{"compound": "a-Si₃N₄ (F: 4.3 nm⁻², NH: 4.3 nm⁻²)", "system": "reaction F* + Hf(MeCp)2Me(OMe) → OMe* + Hf(MeCp)2MeF (Hf(MeCp)2Me(OMe) = methoxo(methyl)bis(methylcyclopentadienyl)hafnium), 1.16 nm² supercell, gas pressure 10 Pa", "method": "transition-state theory on HSE06-D3(BJ)//r2SCAN+rVV10", "remark": "r2SCAN+rVV10 missed its lab check on sticking probabilities; a higher saddle may lie on the way; its edge-sharing tetrahedra may be unusually reactive; one patch of a glass that a learned potential made; the slab has a lower form", "log10 of the net rate per site in s⁻¹, ignoring competing reactions (150 °C)": -5.9, "log10 of the net rate per site in s⁻¹, ignoring competing reactions (250 °C)": -5.7, "log10 of the net rate per site in s⁻¹, ignoring competing reactions (350 °C)": -5.6, "log10 of the net rate per site in s⁻¹, ignoring competing reactions (450 °C)": -5.4}
{"compound": "clean TiN (100) facet", "system": "reaction [C12H28NSi]* + Ru(EtCp)2 → EtCp* + [C12H28NSi]Ru(EtCp)* (Ru(EtCp)2 = bis(ethylcyclopentadienyl)ruthenium) at a full inhibitor layer of (dimethylamino)dimethyl(octyl)silane (bound by SiMe2(nOct)(NMe2) → SiC12H28N* + ½ H2; 1.1 per nm²), surface cell area 1.78 nm²", "method": "optB88-vdW//r2SCAN+rVV10", "remark": "not checked against measurements; from a constrained structure, not a true saddle; its electronic state is in doubt", "activation barrier (from the adsorbed state) [eV]": 5.31}
{"compound": "amorphous HfO₂ with 6.7 OH/nm²", "system": "reaction GeCl4 → GeCl3* + Cl*, 1.19 nm² supercell, gas pressure 10 Pa", "method": "transition-state theory on HSE06-D3(BJ)//r2SCAN+rVV10", "remark": "r2SCAN+rVV10 missed its lab check on sticking probabilities; a higher saddle may lie on the way; a lower path may exist; one patch of a glass that a learned potential made; the product can fall back, so it assumes a further step that takes 1 s; with estimated vibrations", "log10 of the net rate per site in s⁻¹, ignoring competing reactions (150 °C)": 2.4, "log10 of the net rate per site in s⁻¹, ignoring competing reactions (250 °C)": 1.0, "log10 of the net rate per site in s⁻¹, ignoring competing reactions (350 °C)": -1.4, "log10 of the net rate per site in s⁻¹, ignoring competing reactions (450 °C)": -3.1}
{"compound": "silicon (100)-(2×1) surface in which every dimer carries one OH group and one hydrogen atom (OH always on the same side of the row)", "system": "reaction O-H* + MoCl5 → O-MoCl4* + HCl, 1.18 nm² supercell, gas pressure 10 Pa", "method": "transition-state theory on optB88-vdW//r2SCAN+rVV10", "remark": "r2SCAN+rVV10 missed its lab check on sticking probabilities; a lower, reacted state exists; other bonds change too", "log10 of the reverse rate constant in s⁻¹ (250 °C)": 11.4, "log10 of the reaction probability per collision (250 °C)": 0.0}
{"compound": "bare molybdenum(110)", "system": "bis(cyclopentadienyl)dimethylhafnium adsorbed, surface cell area 1.12 nm²", "method": "transition-state theory on rev-vdW-DF2//r2SCAN+rVV10", "remark": "this method missed its lab check on desorption; the adsorbed molecule has a nearly broken bond", "Arrhenius activation energy of molecular desorption (250 °C) [eV]": 1.97, "log10 of the rate constant of molecular desorption in s⁻¹ (150 °C)": -3.8, "log10 of the rate constant of molecular desorption in s⁻¹ (250 °C)": 0.7, "log10 of the rate constant of molecular desorption in s⁻¹ (350 °C)": 3.7, "log10 of the rate constant of molecular desorption in s⁻¹ (450 °C)": 5.9}
{"compound": "wurtzite CoO(0001) bearing 5.7 bridging OH per square nanometre as a stand-in for cobalt's native oxide, against amorphous SiO₂ bearing 4.1 OH per square nanometre", "system": "initial uptake of dicarbonyl(cyclopentadienyl)(ethyl)ruthenium with no inhibitor, under 10 Pa of precursor", "method": "transition-state theory on optB88-vdW//r2SCAN+rVV10 (no better than guessing on published processes)", "remark": "r2SCAN+rVV10 missed its lab check on sticking probabilities; first steps on ideal surfaces, not a film's selectivity; one patch of a glass that a learned potential made; the slab has a lower form; this approach missed its lab check on selectivity; this method nearly closes the oxide's gap; uptake on SiO2 is rough", "log10 of the uptake rate on oxidised Co over that on SiO2 (150 °C)": -5.7, "log10 of the uptake rate on oxidised Co over that on SiO2 (250 °C)": -4.8, "log10 of the uptake rate on oxidised Co over that on SiO2 (350 °C)": -4.1}
{"compound": "Si0.5Ge0.5(100)-(2×1), with one Cl on each dimer atom versus amorphous SiO2 with 4.1 OH per nm²", "system": "initial uptake of (tert-butyl)phosphine with no inhibitor, precursor at 10 Pa", "method": "transition-state theory on rev-vdW-DF2//r2SCAN+rVV10 (no better than guessing on published processes)", "remark": "this method missed its lab check on sticking probabilities; first steps on ideal surfaces, not a film's selectivity; one patch of a glass that a learned potential made; the limits are for a further step that takes 1 s or no time; the slab has a lower form; this approach missed its lab check on selectivity; uptake on Cl-terminated SiGe may be too low; uptake on SiO2 may be too low", "lower limit of log10 of the uptake rate on Cl-terminated SiGe over that on SiO2 (400 °C)": 9.9, "lower limit of log10 of the uptake rate on Cl-terminated SiGe over that on SiO2 (500 °C)": 8.8, "lower limit of log10 of the uptake rate on Cl-terminated SiGe over that on SiO2 (600 °C)": 7.9, "upper limit of log10 of the uptake rate on Cl-terminated SiGe over that on SiO2 (400 °C)": 11.6, "upper limit of log10 of the uptake rate on Cl-terminated SiGe over that on SiO2 (500 °C)": 10.2, "upper limit of log10 of the uptake rate on Cl-terminated SiGe over that on SiO2 (600 °C)": 9.2}
{"compound": "bare tungsten(110)", "system": "WF6 adsorbed on a full inhibitor layer of acetylacetone (enol) (bound by Hacac → C5H7O2* + ½ H2; 2.7 per nm²), surface cell area 1.48 nm²", "method": "r2SCAN+rVV10", "remark": "not checked against measurements; the adsorbed precursor is ionized, so this holds only at about one per cell", "molecular adsorption energy (negative if bound) [eV]": -0.78}
{"compound": "bare copper(111)", "system": "reaction HfCp(OMe)3 → Hf(C5H5)(OMe)2* + OMe* (HfCp(OMe)3 = (cyclopentadienyl)trimethoxohafnium) at a full inhibitor layer of butanethiol (bound by BuSH → C4H9S* + ½ H2; 6.1 per nm²), less one molecule per cell,, surface cell area 1.48 nm²", "method": "rev-vdW-DF2//r2SCAN+rVV10", "remark": "not checked against measurements; a product has no bond to the surface, and might desorb; includes a rearrangement of the surface; the inhibitors move aside, over an unknown barrier", "reaction energy (from the separated reactants to the adsorbed products) [eV]": 1.27}
{"compound": "wurtzite CoO(0001) with 5.7 bridging OH per nm² (a model of cobalt's native oxide)", "system": "reaction O-[C3H9Si]* + Ru(EtCp)2 → O-Ru(EtCp)* + [C3H9Si]EtCp (Ru(EtCp)2 = bis(ethylcyclopentadienyl)ruthenium) at a full inhibitor layer of (dimethylamino)trimethylsilane (bound by SiMe3(NMe2) + H* → SiC3H9* + C2H7N; 2.8 per nm²), 1.40 nm² cell", "method": "HSE06-D3(BJ)//r2SCAN+rVV10", "remark": "not checked against measurements; from a constrained structure, not a true saddle", "transition-state energy (relative to the separated reactants) [eV]": 6.06, "activation barrier (from the adsorbed state) [eV]": 6.71}
{"compound": "bare ruthenium(0001)", "system": "bis(cyclopentadienyl)dimethylhafnium adsorbed on a full inhibitor layer of butanethiol (bound by BuSH → C4H9S* + ½ H2; 5.7 per nm²), less one molecule per cell,, surface cell area 1.57 nm²", "method": "r2SCAN+rVV10", "remark": "not checked against measurements", "molecular adsorption energy (negative if bound) [eV]": -0.66}
{"compound": "bare Co(0001)", "system": "Mo(CO)6 adsorbed, 0.84 nm² cell", "method": "r2SCAN+rVV10", "remark": "a lower, reacted state exists", "molecular adsorption energy (negative if bound) [eV]": -2.48}
{"compound": "amorphous Al₂O₃ with 7.2 OH/nm²", "system": "reaction O-[C3H9Si]* + WF6 → O-WF5* + [C3H9Si]F at a full inhibitor layer of (dimethylamino)trimethylsilane (bound by SiMe3(NMe2) + H* → SiC3H9* + C2H7N; 2.7 per nm²), 1.11 nm² supercell, gas pressure 10 Pa", "method": "transition-state theory on optB88-vdW//r2SCAN+rVV10", "remark": "not checked against measurements; one patch of a glass that a learned potential made; the slab has a lower form; with estimated vibrations", "log10 of the net rate per site in s⁻¹, ignoring competing reactions (250 °C)": -7.9, "log10 of the net rate per site in s⁻¹, ignoring competing reactions (400 °C)": -6.4, "log10 of the net rate per site in s⁻¹, ignoring competing reactions (550 °C)": -5.4}
{"compound": "amorphous WO3 with 4.1 OH per nm² (a model of tungsten's native oxide), carrying the product of O-H* + Mo(cht)(CO)3 → O-Mo(CO)3(cht·H)*", "system": "reaction Mo(CO)3(cht·H)* + H2 → MoH(CO)3* + cht·H2, 1.46 nm² cell, gas at 10 Pa", "method": "transition-state theory on HSE06-D3(BJ)//r2SCAN+rVV10", "remark": "not checked against measurements; a higher saddle may lie on the way; one patch of a glass that a learned potential made; the precursor's own reaction is doubtful", "Arrhenius activation energy of the reaction from the adsorbed state (250 °C) [eV]": 1.16, "log10 of the rate constant of the reaction from the adsorbed state in s⁻¹ (250 °C)": -1.2, "log10 of the reaction probability per collision (250 °C)": -13.3}
{"compound": "amorphous SiO₂ with 4.1 OH/nm²", "system": "reaction O-H* + Mo(MeCp)(CO)2(NO) → O-Mo(CO)2(NO)* + MeCpH (Mo(MeCp)(CO)2(NO) = dicarbonyl(methylcyclopentadienyl)(nitrosyl)molybdenum) at a full inhibitor layer of (dimethylamino)trimethylsilane (bound by SiMe3(NMe2) + H* → SiC3H9* + C2H7N; 2.8 per nm²), 1.45 nm² supercell, gas pressure 10 Pa", "method": "transition-state theory on rev-vdW-DF2//r2SCAN+rVV10", "remark": "not checked against measurements; a higher saddle may lie on the way; a structure isn't fully relaxed; from a constrained structure, not a true saddle; one patch of a glass that a learned potential made; the slab has a lower form; with estimated vibrations", "log10 of the rate constant of the reaction from the adsorbed state in s⁻¹ (250 °C)": -22.8}
{"compound": "bare tantalum(110)", "system": "reaction SiMe3(NMe2) → SiMe3* + NMe2* (SiMe3(NMe2) = (dimethylamino)trimethylsilane), surface cell area 1.23 nm²", "method": "rev-vdW-DF2//r2SCAN+rVV10", "remark": "not checked against measurements", "reaction energy (from the separated reactants to the adsorbed products) [eV]": -1.90}
{"compound": "clean c-TaN(100), distorted", "system": "reaction MoO2Br2 → MoOBr2* + O*, 1.54 nm² supercell, gas pressure 10 Pa", "method": "transition-state theory on rev-vdW-DF2//r2SCAN+rVV10", "remark": "this method missed its lab check on sticking probabilities; a higher saddle may lie on the way; its electronic state is in doubt; other bonds change too; the ideal slab's distortion is peculiar to this cell; the saddle may be that of another motion; with estimated vibrations", "log10 of the rate constant of the reaction from the adsorbed state in s⁻¹ (250 °C)": 1.6}
{"compound": "disordered RuO2 layer on Ru(0001), with 3.8 OH per nm² (a model of ruthenium's native oxide), carrying the product of O-H* + Ru(tmm)(CO)3 → O-Ru(CO)3(tmm·H)*", "system": "H2 adsorbed, surface cell area 1.57 nm²", "method": "optB88-vdW//r2SCAN+rVV10", "remark": "not checked against measurements; its electronic state is in doubt; one patch of a glass that a learned potential made; the reference surface relaxed to a lower form", "molecular adsorption energy (negative if bound) [eV]": -0.12}
{"compound": "a-Si₂N₂O with NH₂, OH and NH surface densities of 1.7, 3.4 and 3.4 nm⁻²", "system": "tetrakis(dimethylamido)hafnium adsorbed on a full inhibitor layer of (dimethylamino)trimethylsilane (bound by SiMe3(NMe2) + H* → SiC3H9* + C2H7N; 2.5 per nm²), 1.18 nm² supercell, gas pressure 10 Pa", "method": "transition-state theory on rev-vdW-DF2//r2SCAN+rVV10", "remark": "not checked against measurements; one patch of a glass that a learned potential made; the slab has a lower form; with estimated vibrations", "log10 of the equilibrium fractional coverage by the intact molecule, ignoring reactions (250 °C)": -10.9}
{"compound": "hexagonal-phase La₂O₃(0001) hydroxylated to 10.0 OH groups/nm²", "system": "reaction O-H* + HfCp(NMe2)3 → O-Hf(NMe2)3* + CpH (HfCp(NMe2)3 = (cyclopentadienyl)tris(dimethylamido)hafnium), surface cell area 1.20 nm²", "method": "HSE06-D3(BJ)//r2SCAN+rVV10", "remark": "not checked against measurements; other bonds change too; the slab has a lower form; the surface has many forms, and lower ones may exist", "reaction energy (from the separated reactants to the adsorbed products) [eV]": -1.63, "reaction energy (from the separated reactants to the separated products) [eV]": -1.12, "desorption energy of the gaseous product [eV]": 0.51}
{"compound": "O-MoO₂Br*-bearing amorphous Ta₂O₅ surface with 4.7 OH per nm², made by O-H* + MoO₂Br₂ → O-MoO₂Br* + HBr", "system": "reaction MoO2Br* + H2 → MoHO2* + HBr, surface cell area 1.27 nm²", "method": "HSE06-D3(BJ)//r2SCAN+rVV10", "remark": "not checked against measurements; one patch of a glass that a learned potential made; the precursor's own reaction is doubtful; the slab has a lower form", "transition-state energy (relative to the separated reactants) [eV]": 1.44, "reaction energy (from the separated reactants to the adsorbed products) [eV]": 1.04, "reaction energy (from the separated reactants to the separated products) [eV]": 1.46, "desorption energy of the gaseous product [eV]": 0.43}
{"compound": "bare WC(0001), ending in W", "system": "reaction [C6H5N]H* + HfCl4 → [C6H5N]HfCl3* + HCl at a full inhibitor layer of aniline (bound by aniline → C6H6N* + ½ H2; 3.4 per nm²), 0.88 nm² cell, gas at 10 Pa", "method": "transition-state theory on optB88-vdW//r2SCAN+rVV10", "remark": "not checked against measurements; from a constrained structure, not a true saddle; the layer has a lower form; the products lie above the transition state; with estimated vibrations", "log10 of the net rate per site in s⁻¹, ignoring competing reactions (150 °C)": -4.8, "log10 of the net rate per site in s⁻¹, ignoring competing reactions (250 °C)": -4.0, "log10 of the net rate per site in s⁻¹, ignoring competing reactions (350 °C)": -3.4}
{"compound": "bare CoSi2(111), ending in a Si-Co-Si trilayer", "system": "reaction Hf(NMe2)4 → C8H23HfN4* + H* (by C-H scission; Hf(NMe2)4 = tetrakis(dimethylamido)hafnium) at a full inhibitor layer of aniline (bound by aniline → C6H6N* + H*; 3.6 per nm²), 1.10 nm² cell, gas at 10 Pa", "method": "transition-state theory on optB88-vdW//r2SCAN+rVV10", "remark": "not checked against measurements; from a constrained structure, not a true saddle; with estimated vibrations", "log10 of the rate constant of the reaction from the adsorbed state in s⁻¹ (250 °C)": -31.9}